DFT results

Calculations on Sc-substituted wurtzite GaN (50% of all cation sites) with substitution limited to every second c-plane cation layer (stress-free, Ga24Sc24N48 cell, uniform polarization reversal through the layered hexagonal structure) with r²SCAN (remark: not checked against measurements) yield a ferroelectric switching barrier of 115.4 meV per formula unit and an energy of the switched state relative to the initial state, with the dopant sites unchanged of 0.1 meV per formula unit.
Calculations on polar o-phase (Pca21) Hf0.5Zr0.5O2 containing uncompensated O vacancies at a site concentration of 3.12% (stress-free, one quasi-random Hf16Zr16O62 cell, uniform polarization reversal with the polar and spacer layers swapping roles) with r²SCAN (remark: not checked against measurements) yield a ferroelectric switching barrier of 63.5 meV per formula unit, an energy of the switched state relative to the initial state, with the dopant sites unchanged of 15.7 meV per formula unit and a spontaneous polarization Ps (half the switched charge along c) of 52.9 μC cm⁻².
Calculations on Ta/N co-substituted polar orthorhombic ZrO2, Ta at 3.12% of the cation sublattice and N at 1.56% of the anion sublattice (stress-free, one quasi-random Zr31TaO63N cell, uniform polarization reversal through the tetragonal structure) with r²SCAN+rVV10 (remark: not checked against measurements) yield a ferroelectric switching barrier of 42.4 meV per formula unit, an energy of the switched state relative to the initial state, with the dopant sites unchanged of 0.4 meV per formula unit and a spontaneous polarization Ps (half the switched charge along c) of 53.5 μC cm⁻².
With LDA, we obtain for polar Pca2₁ orthorhombic HfO2 ((011) film at +2% biaxial strain, uniform polarization reversal with oxygen crossing the cation planes, through Pbcm) (remark: not checked against measurements) a ferroelectric switching barrier of 162.0 meV per formula unit and a spontaneous polarization Ps (half the switched charge along c) of 69.7 μC cm⁻².
With HSE06 on r²SCAN+rVV10 geometries, we obtain for polar orthorhombic (Pca21) HfO2 with uncompensated vacancies on 3.12% of the O sites ((111) film at -2% biaxial strain, Hf32O62 cell, uniform polarization reversal with the polar and spacer layers swapping roles) (remark: not checked against measurements) a ferroelectric switching barrier of 54.2 meV per formula unit.
With LDA, we obtain for Zn and Mo co-doped wurtzite AlN (6.25% and 2.08% of cation sites, respectively) (stress-free, one quasi-random Al44Zn3MoN48 cell, lowest unconstrained path found for polarization reversal in 48 formula units) (remark: not checked against measurements) a ferroelectric switching barrier of 83.4 meV per formula unit.
Calculations on ZrO2:Sr (Pca2₁, 3.12% cation-site substitution, 1.56% of O sites vacant for charge balance) ((111) film at -1% biaxial strain, one quasi-random Zr31SrO63 cell, uniform polarization reversal with oxygen crossing the cation planes, through Pbcm) with r²SCAN (remark: not checked against measurements) yield a ferroelectric switching barrier of 134.4 meV per formula unit, an energy of the switched state relative to the initial state, with the dopant sites unchanged of -0.4 meV per formula unit and a spontaneous polarization Ps (half the switched charge along c) of 64.6 μC cm⁻².
Calculations on Hf0.5Zr0.5O2:Mg (Pca2₁, 3.12% cation-site substitution, 1.56% of O sites vacant for charge balance) ((001) film at +2% biaxial strain, one quasi-random Zr16Hf15MgO63 cell, lowest unconstrained path found for polarization reversal in 32 formula units) with HSE06 on r²SCAN+rVV10 geometries (remark: not checked against measurements; the path passes a structure below both polar states; its saddle is one of uniform reversal) yield a ferroelectric switching barrier of 10.3 meV per formula unit.
Calculations on HfO2:Co (Pca2₁, 6.25% cation-site substitution, 3.12% of O sites vacant for charge balance) (stress-free, one quasi-random Hf30Co2O62 cell, uniform polarization reversal with oxygen crossing the cation planes, through Pbcm) with GGA-PBEsol (remark: not checked against measurements) yield a ferroelectric switching barrier of 145.8 meV per formula unit, an energy of the switched state relative to the initial state, with the dopant sites unchanged of 0.1 meV per formula unit and a spontaneous polarization Ps (half the switched charge along c) of 65.8 μC cm⁻².
Calculations on wurtzite AlN with Ca on 4.17% of the cation sites and Zr on 4.17% of the cation sites (stress-free, one quasi-random Al44Ca2Zr2N48 cell, uniform polarization reversal through the layered hexagonal structure) with r²SCAN+rVV10 (remark: not checked against measurements) yield a ferroelectric switching barrier of 203.4 meV per formula unit, an energy of the switched state relative to the initial state, with the dopant sites unchanged of 6.7 meV per formula unit and a spontaneous polarization Ps (half the switched charge along c) of 128.2 μC cm⁻².
Calculations on cation-deficient wurtzite ZnO with 2.08% of cation sites vacant to compensate Sc on 4.17% of cation sites (stress-free, one quasi-random Zn45Sc2O48 cell, lowest unconstrained path found for polarization reversal in 48 formula units) with HSE06 on r²SCAN+rVV10 geometries (remark: not checked against measurements) yield a ferroelectric switching barrier of 40.5 meV per formula unit.
With LDA, we obtain for the polar Pca2₁ phase of HfO2 with 6.25 cat.% Gd and 6.25 cat.% Nb (stress-free, one quasi-random Hf28Gd2Nb2O64 cell, uniform polarization reversal with the polar and spacer layers swapping roles) (remark: not checked against measurements; another path to the same state is lower) a ferroelectric switching barrier of 124.5 meV per formula unit.